Calculated properties

PBEsol run on AgZnAsSe4 (I-4, #82) (remark: without LO-TO splitting) finished: highest Γ-point phonon frequency = 273 cm^-1
r²SCAN run on HfCu2 (P6/mmm, #191), +2.25% (0001) biaxial strain (remark: without LO-TO splitting) finished: highest Γ-point phonon frequency = 219 cm^-1
PET-OMAD-S (machine-learned potential) run on Ca2AuAs (Fm-3m, #225) (remark: without LO-TO splitting) finished: highest Γ-point phonon frequency = 193 cm^-1
PBEsol run on Ba2SrPbPt2O6 (Cm), -1.6% biaxial strain in the (010) plane (remark: without LO-TO splitting) finished: highest Γ-point phonon frequency = 587 cm^-1